First-principles data

formula; system; theory; remark; interatomic distance between bonded Cl and B atoms [angstrom]; height relative to the topmost heavy atom of the surface before adsorption [angstrom]
bare, unpassivated amorphous InGaZnO₄; "Cl atom (in BCl2; bonded to B) of reacted BCl3 (split into BCl2 (on O and Zn) and Cl (on Ga)), surface concentration Γ = 0.86 nm⁻²"; r2SCAN+rVV10; "one small patch, and a learned potential made the glass; other products may be lower"; 1.74; 2.8